DFT-r2SCAN gives anti-K2NiF4-type Ca4P2O a magnetization M of 0.00 μB/atom. DFT-r2SCAN gives In4WO5 in P4/nmm a formation enthalpy of -1.48 eV/atom.